| compound | space group | theory | formation enthalpy [eV per atom] |
|---|---|---|---|
| Hf2InC | R3m | PET-OMAD-S (machine-learned potential) | -0.75 |